DFT results

formula	symmetry	theory	result
Co5 Ir3	C2/c	r²SCAN	stiffness matrix element C44 108 GPa; stiffness matrix element C55 138 GPa; stiffness matrix element C66 107 GPa; stiffness matrix element C15 -20.4 GPa; stiffness matrix element C25 5.8 GPa; stiffness matrix element C35 -3.4 GPa
Bi4 La2 Sc1 Y1	P2/m	r²SCAN+rVV10	stiffness matrix element C44 46.9 GPa; stiffness matrix element C55 46.1 GPa; stiffness matrix element C66 33.2 GPa; stiffness matrix element C15 -17.6 GPa; stiffness matrix element C25 18.0 GPa; stiffness matrix element C35 -0.1 GPa
Sc2VCo3	R-3m	r²SCAN	stiffness matrix element C11 280 GPa; stiffness matrix element C12 86.4 GPa; stiffness matrix element C13 108 GPa; stiffness matrix element C33 297 GPa; stiffness matrix element C44 38.9 GPa; stiffness matrix element C14 6.6 GPa
N2 P1 Ti4	Cmcm	r²SCAN	stiffness matrix element C44 98.8 GPa; stiffness matrix element C55 148 GPa; stiffness matrix element C66 156 GPa
Al2 La2 Zn15	R3̄m	r²SCAN	stiffness matrix element C11 174 GPa; stiffness matrix element C12 49.4 GPa; stiffness matrix element C13 41.9 GPa; stiffness matrix element C33 181 GPa; stiffness matrix element C44 62.4 GPa; stiffness matrix element C14 -0.8 GPa
Ag2 Ba1 Pt1	R3m	r²SCAN	stiffness matrix element C11 111 GPa; stiffness matrix element C12 53.6 GPa; stiffness matrix element C13 19.9 GPa; stiffness matrix element C33 81.8 GPa; stiffness matrix element C44 10.3 GPa; stiffness matrix element C14 2.9 GPa
Y8P3NSe4	R-3m	r²SCAN	stiffness matrix element C11 172 GPa; stiffness matrix element C12 44.3 GPa; stiffness matrix element C13 58.2 GPa; stiffness matrix element C33 152 GPa; stiffness matrix element C44 73.0 GPa; stiffness matrix element C14 -20.4 GPa
C₂₄H₂₆N₄	P1̄	r²SCAN+rVV10	stiffness matrix element C24 -6.1 GPa; stiffness matrix element C25 -5.7 GPa; stiffness matrix element C26 6.3 GPa; stiffness matrix element C34 0.3 GPa; stiffness matrix element C35 2.3 GPa; stiffness matrix element C36 1.0 GPa